[HSE06] C₂NNbTi₂ [I4mm, tetragonal], neutral interstitial carbon (Cᵢ), 30-atom cell, chemical potentials of the pure elements (remark: doubtful: it includes the strain energy of another functional's geometry): formation energy = 4.93 eV